r2SCAN+rVV10 run on clean c-TaN(100) with a distorted structure, surface Ta atom (bonded to 5 N, and to Cl of the adsorbate; 0.7 Å below the adsorbate-free surface's top heavy atom) beside reacted MoOCl4 (split into Cl4Mo (on N and Ta) and O (on Ta)), adsorbed at a surface density of 0.65 × 10¹⁴ per cm² (remark: the thin slab distorts; the surface is metastable, as it has a lower form; other products may be lower) finished: shortest bond length Ta-N = 2.13 Å, longest bond length Ta-N = 2.30 Å, bond length Ta-Cl (to the adsorbate) = 2.45 Å
r2SCAN+rVV10 run on β-Si₃N₄(0001) slab terminated by 6.0 NH₂ and 6.0 NH per square nanometer of surface, Ta atom (in C8H21N3Ta; bonded to 3 N, and to N of the surface) of the adsorbed product of the step N-Ta(NtBu)(NEt2)2* + NH3 → N-Ta(NtBu)(NH2)(NEt2)* + HNEt2 (earlier: Ta(NtBu)(NEt2)3 binds at N-H and loses NEt2 as HNEt2), adsorbed at a surface density of 0.67 × 10¹⁴ per cm² (remark: the product may have lower forms) finished: shortest bond length Ta-N = 1.79 Å, longest bond length Ta-N = 1.99 Å, bond length Ta-N (to the surface) = 2.00 Å, height above the adsorbate-free surface's top heavy atom = 2.0 Å
r2SCAN+rVV10 run on bare, unpassivated (110) NiAl, Ta atom (in a molecule with no bond to the surface; bonded to 5 N) of intact adsorbed Ta(NMe2)5, adsorbed at a surface density of 1.08 × 10¹⁴ per cm² finished: shortest bond length Ta-N = 1.97 Å, longest bond length Ta-N = 2.05 Å, height above the adsorbate-free surface's top heavy atom = 4.9 Å